PBEsol on HSE06 geometries run on rutile tin dioxide, S-for-O substitution (S_O), charge +1, spin 1/2, about C2v symmetry, nucleus: Sn with 6 O at 2.04 to 2.08 Å, 4.85 Å from the atom with the most spin, mean of 4 alike (remark: this charge is never the stable one; the isotropic part lacks core polarization) finished: isotropic ¹¹⁹Sn hyperfine coupling a = 12.5 MHz, axial ¹¹⁹Sn hyperfine coupling b (A∥ = a + 2b) = -1.24 MHz